Simulation summary

When Mg3ZnO4 [Pmm2] is calculated with PBEsol on HSE06 bands + SOC, the electron mobility averaged over all directions at 300 K is 228.7 cm²/(V s).